DFT results

Crystal, Space group, Case, Method, Remark, Result
"Cu2O(100) model of the Cu native oxide, with 5.6 bridging OH sites per nm²", -, "MoCl5 adsorbed on a full inhibitor layer of acetic acid (bound by AcOH + OH* → C2H3O2* + H2O; 5.6 per nm²), less one molecule per cell,, cell footprint 1.43 nm²", transition-state theory on rev-vdW-DF2//r²SCAN+rVV10, not checked against measurements; with estimated vibrations, Arrhenius activation energy of molecular desorption (400 °C) 0.74 eV; log10 of the rate constant of molecular desorption in s⁻¹ (250 °C) 10.6; log10 of the rate constant of molecular desorption in s⁻¹ (400 °C) 12.2; log10 of the rate constant of molecular desorption in s⁻¹ (550 °C) 13.1
orthorhombic Hf0.5Zr0.5O2(100) on amorphous SiO2, -, O atom (bonded to 2 Zr at 2.03 to 2.09 Å and 1 Hf at 2.23 Å; 2.2 Å from the defect's centre; 2.8 Å into the orthorhombic Hf0.5Zr0.5O2 from the interface) at an O vacancy (charge +2; 1.8 Å into the orthorhombic Hf0.5Zr0.5O2 from the interface) in a stack, hybrid DFT (HSE06), one small model of the interface; the alloy is an ordered stand-in, intrinsic-atomic-orbital (IAO) charge of O (ground state) -0.79 e
amorphous In-Ga-O with In:Ga = 1:1, -, "In atom (with a share of the trapped electrons; neighbours O at 2.16, 2.18, 2.23 and 2.32 Å; nearest metal In at 2.94 Å; 2.05 Å from the defect) at an O vacancy (charge 0; the missing O was bonded to 4 In; nearest metals In at 1.7 Å, In at 2.1 Å, In at 2.5 Å, In at 2.6 Å and Ga at 3.8 Å)", DFT (r2SCAN), a learned potential made the glass; includes a lasting rearrangement of the glass, gain of s electrons in the atom's sphere (relative to the same atom without the defect) 0.11
diamond cubic elemental silicon, -, "substitutional C impurity next to an interstitial H atom, charge 0, spin 1/2, about C3v symmetry, nucleus: Si with 4 Si at 2.35 to 2.37 Å, 3.86 Å from the atom with the most spin, mean of 6 alike", DD-PBE0 on HSE06 geometries, the isotropic part lacks core polarization, isotropic ²⁹Si hyperfine coupling a -7.29 MHz; axial ²⁹Si hyperfine coupling b (A∥ = a + 2b) -0.62 MHz
amorphous In-Ga-Zn oxide (In:Ga:Zn = 1:1:2), -, "Zn atom (bonded to 4 O; 3.65 Å from the defect) at an O vacancy holding one H (charge +1; as H on metal; the missing O was bonded to 2 In and 2 Zn; nearest metals Zn at 1.8 Å, In at 2.1 Å, In at 2.3 Å, Zn at 2.5 Å and In at 3.1 Å)", DFT (r2SCAN), such values missed their lab check; a learned potential made the glass, quadrupole coupling C_Q of ⁶⁷Zn -17.8 MHz; field-gradient asymmetry η 0.52
solid Ru(C5H4Br)(C5H5) (C5H4Br has SMILES Brc1ccc[cH-]1), -, "molecular crystal, space group P21/m, Z = 2 in the primitive cell", rev-vdW-DF2, -, mean Ru-C bond length 2.187 Å; shortest intermolecular Br-H contact 2.94 Å; shortest intermolecular Br-C contact 3.51 Å; shortest intermolecular C-H contact 2.88 Å; shortest intermolecular Ru-C contact 4.18 Å
BiSbTe3, P2/m, "Ta on Bi's site, an ordered alloy", hybrid DFT (HSE06), "an unsure finite-size correction; spin-orbit coupling matters here, and is left out; less sure for a partly filled d or f shell; a charge may not be stable; this method missed its lab check", transition level above valence band (+2/+1) 0.40 eV; transition level below conduction band (+2/+1) 0.22 eV; transition level above valence band (+1/0) 0.49 eV; transition level below conduction band (+1/0) 0.13 eV
non-crystalline silicon oxycarbide containing 9 atom % C but no H (simulation cell Si42C10O64), -, "one CO molecule, guest in the ring of 12 Si, 1 C and 11 O forming one cell's bottleneck, centered 2.84 Å from the nearest atom of the guest-free glass, with a closest C–O contact of 2.85 Å", transition-state theory on r²SCAN+rVV10, "not checked against measurements; the glass is a bond-switching model; for the intact gas, which may also react with the glass; uncertain by an order of magnitude or more; a real film may be far more permeable", "log10 of the permeability in mol/(m s Pa) (that cell's, dilute gas, 25 °C) -13.0; log10 of the permeability in mol/(m s Pa) (that cell's, dilute gas, 200 °C) -13.6; log10 of the permeability in mol/(m s Pa) (that cell's, dilute gas, 400 °C) -13.8; log10 of the permeability in mol/(m s Pa) (that cell's, dilute gas, 900 °C) -13.9"
"stack of α-In2Se3-type In2S3 (fourfold side down), α-In2Se3-type In2S3 (fourfold side down) and α-In2Se3-type In2S3 (fourfold side up) (bottom to top) in AbBcA BcCaB CbAaC stacking", -, "sites labeled bottom to top, uppercase for anions and lowercase for cations", rev-vdW-DF2, not checked against measurements, lattice constant (fixed at the lone layer's) 3.891 Å
isolated N⁰–V⁰ atom pair, -, "lowest electronic state found, interaction energy divided by the bare nuclear Coulomb repulsion", scalar-relativistic r²SCAN, not checked against measurements; r2SCAN's free V atom has a configuration that isn't the lowest in CCSD(T), screening function (1.3 Å apart) -0.00146; screening function (1.4 Å apart) -0.00254
wurtzite AlN with Zn on 8.33% of the cation sites and Si on 8.33% of the cation sites, -, "(0001) film at +1% biaxial strain, one quasi-random Al40Zn4Si4N48 cell", DFT (PBEsol), not checked against measurements, lattice constant a 3.140 Å; lattice constant c 4.966 Å
gas-phase dissociative ionization e⁻ + SnH2(NHMe2) → SnH(NHMe2)⁺ + H + 2 e⁻, -, -, CCSD(T)//ωB97X-D3(BJ), not checked against measurements, thermochemical threshold energy at 0 K 8.69 eV
interstitial H2 in a-In2O3, -, "vs. gas-phase H2, Fermi level set to the CB edge", HSE06 (relaxed in HSE06), a learned potential made the glass; not checked against measurements, "standard deviation over sites beside voids of the formation energy (charge 0, where H2 stays whole) 0.07 eV"
transition structure for formation of GeH3CH3 and AlH(CH3)2 via gas-phase ligand exchange of GeH4 with Al(CH3)3, -, on the S = 0 spin surface, ωB97X-D3(BJ), -, magnitude of the imaginary frequency 364 cm-1; Ge-Al distance (additional bond between the two reactants) 2.70 Å; Ge-Al Mayer bond order (additional bond between the two reactants) 0.30; total Hirshfeld charge on the first reactant's atoms 0.03 e
tetragonal SnO2 (P42/mnm) with 4.17% of the Sn atoms replaced by Ti (1.1×10²¹ cm⁻³), -, "periodic charge-neutral doping, pristine r2SCAN lattice constants, SOC not included", LAK on r²SCAN geometries, not checked against measurements, mean energy of the second-lowest Ti d level in the conduction band (above the valence band edge) 3.63 eV; bottom of the second-lowest Ti d level in the conduction band (above the valence band edge) 3.51 eV; top of the second-lowest Ti d level in the conduction band (above the valence band edge) 3.74 eV; filling of the second-lowest Ti d level in the conduction band 0.0 %; share on Ti of the second-lowest Ti d level in the conduction band 80 %
layered hexagonal (held flat) AlN with Sc on 41.7% of the cation sites, -, "clamped to the wurtzite phase's (0001) plane at -2% biaxial strain, one quasi-random Al28Sc20N48 cell", r²SCAN+rVV10, not checked against measurements, energy relative to the wurtzite film 311.5 meV per formula unit
ditantalum silicide, I4/mcm, Si vacancy, LAK + defect scattering theory, not checked against measurements; spin-orbit coupling would change it, residual resistivity in the dilute limit (averaged over directions) 29.5 μΩ cm per at.%
amorphous Ga-Zn-O with Ga:Zn = 1:1, -, "H atom (neighbours Ga at 1.70 Å (which has 3 O), Ga at 1.73 Å (3 O); nearest O at 2.66 and 2.69 Å) at an O vacancy holding one H (charge 0; as H on metal; the missing O was bonded to 2 Ga and 1 Zn; nearest metals Ga at 1.8 Å, Ga at 2.0 Å, Zn at 2.4 Å, Ga at 3.6 Å and Ga at 3.7 Å)", LAK on r²SCAN geometries, a learned potential made the glass; this form is never the stable one in HSE06, net s spin on the atom (in its PAW sphere) 0.018 electrons
aqueous [Ru(C7H6N2)(H2O)5]³⁺, -, "octahedral, doublet, ligand bound by 1 ring N, protonated at ring N; ligand, in any protonation state: benzimidazole", ωB97M-V/SMD//B3LYP-D4 with no outer waters, -, Wiberg bond order from Ru to the ligand's ring N 0.58; lowest Wiberg bond order from Ru to water 0.32; highest Wiberg bond order from Ru to water 0.39
methylated a-SiO2 (SiOCH model) with 2.8 Si-CH3 and 1.4 OH per nm², -, "reaction [C2H3O2]* + HfCl4 → Cl* + [C2H3O2]HfCl3 at a full inhibitor layer of acetic acid (bound by AcOH + OH* → C2H3O2* + H2O; 0.7 per nm²), 1.45 nm² surface unit cell, gas-phase pressure of 10 Pa", transition-state theory on HSE06-D3(BJ)//r²SCAN+rVV10, not checked against measurements; one patch of a glass that a learned potential made; the slab may have a lower form; with estimated vibrations, log10 of the rate constant of the reaction from the adsorbed state in s⁻¹ (250 °C) -1.8
gaseous IrO2, -, -, PBE0-D3(BJ), -, Ir-O distance (centre to ligand) 1.679 Å; intrinsic atomic orbital charge on the central Ir 1.18 e; Bader charge on the central Ir 1.47 e
monoclinic (P21/c) HfO2 with Al on 12.5% and Si on 6.25% of cation sites and compensating vacancies on 3.12% of O sites, -, "cell and ions relaxed to zero stress, single Hf26Al4Si2O62 SQS cell", hybrid DFT (HSE06), -, mean static permittivity (at fixed strain) 16.5; lowest principal static permittivity (at fixed strain) 14.9; middle principal static permittivity (at fixed strain) 16.9; highest principal static permittivity (at fixed strain) 17.6
clean W(110), -, "surface W atom (bonded to 10 W, and to N and Sn of the adsorbate; 0.1 Å above the adsorbate-free surface's top heavy atom; one of 3 alike) beside reacted Sn(NMe2)4 (split into C4H12N2Sn (on W) and 2 × C2H6N (on W)), adsorbate coverage of 0.88 per nm²", r²SCAN+rVV10, other products may be lower, shortest bond length W-W 2.69 Å; longest bond length W-W 3.26 Å; bond length W-N (to the adsorbate) 2.29 Å; bond length W-Sn (to the adsorbate) 3.09 Å
"loss of one H atom from adsorbed CH3CH2OH to the Ir(111) surface, leaving CH2CH2OH* and H*", -, -, rev-vdW-DF2, -, C-H distance in the transition state (breaking bond) 1.46 Å; magnitude of the transition state's imaginary frequency (rigid slab) 804 cm-1; net Bader charge on the adsorbate in the transition state 0.11 e; zero-point correction to the forward barrier -0.13 eV
clean Mo(110), -, "C atom (bonded to H, O and 2 C) of intact adsorbed iPrOH, adsorbate coverage of 0.89 per nm²", PBEsol ΔSCF on r²SCAN+rVV10 geometries, not checked against measurements, "core-level C 1s binding-energy shift (relative to C bonded to H, O and 2 C in gaseous iPrOH, after adding the adsorbate-free surface's work function) -0.86 eV"
elemental rhodium, Fm-3m, bismuth on a rhodium site at a coherent twin boundary (CTB) on (111), DFT (r2SCAN), not checked against measurements, "segregation energy (on the site nearest the fault plane, negative if bound) -0.036 eV; segregation energy (on the lowest site near the fault, negative if bound) -0.047 eV"
S⁻ + La channel in DEA to gaseous LaS, -, -, CCSD(T)//ωB97X-D3(BJ), "not checked against measurements; includes a large, rough spin-orbit shift; spin-contaminated; an atom's spin-orbit lowering may be too small", thermochemical threshold energy at 0 K 3.68 eV
clean Pt(111), -, "C atom (in C9H9O3Ru; bonded to 2 H, C and Ru; C-C 1.44 Å, C-Ru 2.20 Å) of the adsorbed product of the step Ru(dmbd)(CO)3 → C9H9O3Ru* + H* (Ru(dmbd)(CO)3 dissociates at a C-H bond of one of the diene's methyls; dmbd = 2,3-dimethylbutadiene), adsorbate coverage of 0.94 per nm²", PBEsol ΔSCF on r²SCAN+rVV10 geometries, "its lab check passed, but had no case like this; the program warned about the relaxation's electronic state; the product may have lower forms", "core-level C 1s binding energy (from the Fermi level, calibrated to one measured line) 283.44 eV"
monoclinic ZrO2, P21/c, "N on O's site, charge +2, spin 1/2, on the O site with 3 Zr at a mean 2.09 Å, about C1 symmetry, nucleus: O with 3 Zr at 2.07 to 2.18 Å, 2.63 Å from the atom with the most spin", r²SCAN on HSE06 geometries, in a test radical the isotropic part was over 25% off the all-electron value, isotropic ¹⁷O hyperfine coupling a -6.99 MHz; axial ¹⁷O hyperfine coupling b (A∥ = a + 2b) -5.34 MHz
cleavage of the Si–Si bond in the Si cluster model SiH2(OH)-SiF3 by HF in water, -, "1 M etchant, 3 more waters treated explicitly, associative channel", r²SCAN-D4/SMD//B3LYP-D4, this method missed its lab check, "Gibbs energy of the reactant complex relative to the separated reactants (25 °C) 15.4 kJ/mol; Gibbs energy of the first transition state relative to the separated reactants (Si-F forms and 2 H transfers, 25 °C) 25.8 kJ/mol; Gibbs energy of the first intermediate relative to the separated reactants (adduct, 25 °C) 16.7 kJ/mol; Gibbs energy of the second transition state relative to the separated reactants (Si-Si breaks, 25 °C) 45.2 kJ/mol; Gibbs energy of the second intermediate relative to the separated reactants (with the bond broken and a new group on the center, 25 °C) 33.4 kJ/mol; Gibbs energy of the third transition state relative to the separated reactants (Si-O forms and H transfer, 25 °C) 10.9 kJ/mol"
amorphous Ga-Zn-O with Ga:Zn = 1:5, -, "O atom (neighbours Zn at 1.84 Å (which has 4 O), Zn at 1.89 Å (4 O), Zn at 1.91 Å (3 O); 2.93 Å from the defect) at interstitial H (charge -1; as H on metal; nearest metals Zn at 1.6 Å, Zn at 1.7 Å, Zn at 3.2 Å, Zn at 3.2 Å and Zn at 3.2 Å)", r²SCAN ΔSCF, "not checked against measurements; a learned potential made the glass; usually not the lowest form at this charge; without the cell's charged background, about 0.2 eV higher per unit of positive charge", core-level O 1s binding-energy shift (relative to its element's mean in the defect-free film) -0.94 eV
amorphous HfO2 with 6.7 OH per 100 Å² of surface, -, "reaction O-H* + SiMe2(NMe2)2 → O-SiMe2(NMe2)* + HNMe2 (SiMe2(NMe2)2 = bis(dimethylamino)dimethylsilane), cell footprint 1.19 nm²", optB88-vdW//r²SCAN+rVV10, r2SCAN+rVV10 missed its lab check on barriers; one patch of a glass that a learned potential made, activation barrier (from the adsorbed state) 0.65 eV; transition-state energy (relative to the separated reactants) -0.61 eV